Computed values

Crystal & Symmetry & Theory & Remark & Electron effective mass [m_0] \\
\hline
AcLaTl2Se4 & P2/m & LAK & doubtful & 1.03 \\